Simulation summary

## monoclinic Pb$_6$S$_3$SeTe$_2$ (P2/m), +3% (001) biaxial strain
rSCAN results
computed band gap: 0.39 eV

## monoclinic Mo$_4$Se$_5$S$_3$ (Cm), -1% [010] uniaxial strain
rev-vdW-DF2 results
computed band gap: 0.85 eV